[BLYP] monoclinic In4N2PSb (Cm): electronic density of states near the Fermi level (within about 0.2 eV) = 0.189 states/eV per atom
[optB88-vdW] rhombohedral FeCdOS (R3m), uniaxially strained by -1.5% along [0001] (remark: doubtful: the average over energy may be far from the value at the Fermi level itself, and can even change the other way): electronic density of states near the Fermi level (within about 0.2 eV) = 0.696 states/eV per atom
[LAK] H2TaNbS6 (R3): electronic density of states near the Fermi level (within about 0.2 eV) = 0.179 states/eV per atom
[PBE+D3(BJ)] trigonal tin ditelluride (P-3m1), lattice fixed to that of PtTe2: electronic density of states near the Fermi level (within about 0.2 eV) = 0.400 states/eV per atom, average Fermi velocity = 11.59 10⁵ m/s
[rSCAN] orthorhombic TaZrSi4 (F222), lattice fixed to that of TiTaSi4: electronic density of states near the Fermi level (within about 0.2 eV) = 0.189 states/eV per atom
[DFT (LDA)] hexagonal VMoTe4 (P-6m2): electronic density of states near the Fermi level (within about 0.2 eV) = 0.427 states/eV per atom, spin polarization near the Fermi level = -12.94 %, largest on-site spin moment = 0.669 μB
[revPBE] cubic FeLaS3 (Pm-3m): electronic density of states near the Fermi level (within about 0.2 eV) = 0.743 states/eV per atom, spin polarization near the Fermi level = -69.14 %, largest on-site spin moment = 2.481 μB
[GFN1-xTB (tight binding)] 2H-niobium disulfide, under an applied pressure of 4 GPa: electronic density of states near the Fermi level (within about 0.2 eV) = 1.352 states/eV per atom
[DFT-PBE] nickel: electronic density of states near the Fermi level (within about 0.2 eV) = 1.713 states/eV per atom, average Fermi velocity = 2.766 10⁵ m/s, spin polarization near the Fermi level = -79.83 %, arithmetic mean of the Voigt and Reuss shear moduli = 96.11 GPa, Young's modulus (Voigt–Reuss–Hill average) = 248.3 GPa, elastic stiffness constant C11 = 278.6 GPa; vs experiment: shear modulus 79 GPa (fcc, commercial purity), Young's modulus 207 GPa, C11 246.5 GPa (fcc)
[DFT-PBEsol] rock-salt tin arsenide (Fm-3m): electronic density of states near the Fermi level (within about 0.2 eV) = 0.319 states/eV per atom, average Fermi velocity = 14.83 10⁵ m/s
[DFT-PBEsol] NiAs-type molybdenum mononitride, shear strain of +4.5% between the [11-20] and [0001] directions: electronic density of states near the Fermi level (within about 0.2 eV) = 0.471 states/eV per atom, average Fermi velocity = 6.802 10⁵ m/s, E_strained − E_unstrained = 18.49 meV atom⁻¹, shear stress = 13.23 GPa
[DFT-PBE] MnAl (P4/mmm): electronic density of states near the Fermi level (within about 0.2 eV) = 0.547 states/eV per atom, average Fermi velocity = 4.635 10⁵ m/s, spin polarization near the Fermi level = -40.74 %, largest on-site spin moment = 2.341 μB, direction-averaged ωp = 5.436 eV, in-plane Drude plasma frequency = 4.809 eV; vs experiment: MnAl (τ, P4/mmm): ordered moment 1.94 μB (for Mn)